ScZnAlO4 (space group R3m), Hg substituting for Al, 1 in 4 by DFT (PBE) (remark: doubtful: the moment doesn't fit the electron count, so bands are partly filled on this k-mesh) → calculated widest gap near the Fermi level 2.160 eV, calculated gap between filled and empty levels 0.000 eV